| compound | symmetry | case | functional | remark | highest optical phonon frequency at Γ [cm⁻¹] |
|---|---|---|---|---|---|
| trigonal Al<sub>3</sub>NP<sub>2</sub> | P3m1 | under biaxial strain of +3% in the (0001) plane, other dimensions fixed | DFT-r2SCAN | without LO-TO splitting | 674 |
| Fe2CoNi | P3m1 | - | MACE-MPA-0 (machine-learned potential) | without LO-TO splitting | 231 |
| BePr3PTe4 | P-43m | - | PET-OMat-S (machine-learned potential) | without LO-TO splitting | 505 |
| orthorhombic TiSiO<sub>4</sub> | Cmmm | - | SevenNet-l3i5 (machine-learned potential) | without LO-TO splitting | 794 |
| orthorhombic W<sub>2</sub>MoSi<sub>6</sub> | C222 | under uniaxial strain of -1% in the [001] direction | DFT-PBEsol | without LO-TO splitting | 434 |
| monoclinic Ga<sub>3</sub>AlN<sub>2</sub>Sb<sub>2</sub> | Cm | - | PET-MAD-S 1.6 (machine-learned potential) | without LO-TO splitting | 648 |
| trigonal Ga<sub>2</sub>SiTe | P3m1 | under biaxial strain of +2% in the (0001) plane, other dimensions fixed | DFT (LDA) | without LO-TO splitting | 358 |
| B2 RuZr | Pm-3m | - | DFT-r2SCAN | without LO-TO splitting | 189 |